When cubic Fe7Rh (Im-3m) is calculated with r2SCAN meta-GGA, the lattice constant a is 5.800 Å.
We ran GGA-PBEsol on monoclinic SnGeSeTe (Cc) and found that its lattice constant a is 8.615 Å, its lattice constant b is 8.446 Å, its lattice constant c is 7.326 Å, its density is 6.112 g/cm³, its mean distance to the nearest neighbour is 2.738 Å and its β of the conventional cell is 125.8 °.
We ran r2SCAN meta-GGA on Sb substituting for Sn in SnZrCl6 (R-3) (1 in 4) and found that its lattice constant a is 6.519 Å, its lattice constant c is 18.13 Å, its mean distance from the doped site to its 6 nearest neighbours is 2.761 Å and its change in volume per atom is -0.865 %.
When Cl incorporated on the O sublattice (4-fold site) in tetragonal SrTiO3 (sublattice concentration 1/24) is calculated with r2SCAN meta-GGA, the lattice constant a is 5.604 Å, the lattice constant c is 7.853 Å, the mean distance from the doped site to its 2 nearest neighbours is 2.309 Å and the change in volume per atom is 3.452 %.
We ran r2SCAN meta-GGA on Sb incorporated on the Ti sublattice in tetragonal Ti2Rh (I4/mmm) (Sb doping level: 10%) and found that its lattice constant a is 3.048 Å, its lattice constant c is 10.03 Å, its mean distance from the doped site to its 14 nearest neighbours is 2.942 Å and its change in volume per atom is 1.906 %.
We ran r²SCAN+rVV10 on rhombohedral PtNi2Te3Se3 (R3) and found that its lattice constant a is 6.543 Å, its lattice constant c is 15.30 Å, its density is 8.186 g/cm³, its mean distance to the nearest neighbour is 2.491 Å and its mean distance from Se to its 3 nearest neighbours is 2.488 Å.
We ran HSE06 hybrid DFT on Mo substituting for Ti in LiNbO3-type MgTiO3 (R3c) (1 in 8) and found that its lattice constant a is 5.070 Å, its lattice constant c is 13.75 Å, its mean distance from the doped site to its 3 nearest neighbours is 1.975 Å and its change in volume per atom is 0.786 %.
When In substituting for Si in Mg2SnSiN4 (I-42m) (1 in 5) is calculated with r2SCAN meta-GGA, the lattice constant a is 4.548 Å, the lattice constant c is 9.660 Å, the mean distance from the doped site to its 4 nearest neighbours is 2.132 Å and the change in volume per atom is 3.530 %.
We ran r2SCAN meta-GGA on tetragonal Ca2Ir4Ga3Sn (P-4m2) and found that its lattice constant a is 4.284 Å and its lattice constant c is 10.35 Å.
When rhombohedral SnBiSe3 (R-3) is calculated with r²SCAN+D3(BJ), the lattice constant a is 7.030 Å, the lattice constant c is 20.59 Å, the density is 6.385 g/cm³, the mean distance to the nearest neighbour is 2.640 Å and the mean distance from Bi to its 6 nearest neighbours is 2.986 Å.
When monoclinic Al8PAs3Sb4 (C2) is calculated with r2SCAN meta-GGA, the lattice constant a is 8.354 Å, the lattice constant b is 11.75 Å and the lattice constant c is 8.359 Å.
We ran r2SCAN meta-GGA on Ga incorporated on the Co sublattice in rhombohedral V2Mn3CoSi2 (R3m) (sublattice concentration 1/4) and found that its lattice constant a is 3.976 Å, its lattice constant c is 19.46 Å, its mean distance from the doped site to its 8 nearest neighbours is 2.492 Å and its change in volume per atom is 1.351 %.